Computed values

HfV6Ge6 in P6/mmm; r2SCAN; Re(ε) at 633 nm: 3.9; imaginary permittivity ε″ at 633 nm: 19
Ti2MoTc3 in P4/mmm; r2SCAN; Re(ε) at 633 nm: -2.5; imaginary permittivity ε″ at 633 nm: 33
Sr2PtSn6 in Amm2; r2SCAN; Re(ε) at 633 nm: -2.4; imaginary permittivity ε″ at 633 nm: 16
LaPdBi in P63/mmc; r2SCAN+rVV10; Re(ε) at 633 nm: 4.5; imaginary permittivity ε″ at 633 nm: 21